First-principles data

| formula | symmetry | system | method | remark | isotropic ⁷³Ge hyperfine coupling a [MHz] | axial ⁷³Ge hyperfine coupling b (A∥ = a + 2b) [MHz] |
|---|---|---|---|---|---|---|
| α-quartz germanium dioxide | - | germanium–oxygen divacancy, charge +1, spin 1/2, about C1 symmetry, nucleus: Ge with 4 O at 1.70 to 1.92 Å, part of the defect, 4.25 Å from the atom with the most spin | r2SCAN on HSE06 geometries | the isotropic part lacks core polarization | 0.04 | -0.03 |
| diamond-cubic germanium | Fd3̄m | N–vacancy pair, at the measured lattice, charge -2, spin 1/2, about Cs symmetry, nucleus: Ge with 4 Ge at 2.46 to 2.53 Å, 2.53 Å from the atom with the most spin, mean of 2 alike | DD-PBE0 on HSE06 geometries | probably depends on the cell's size; sensitive to the k-mesh; the isotropic part lacks core polarization | -25.0 | -3.14 |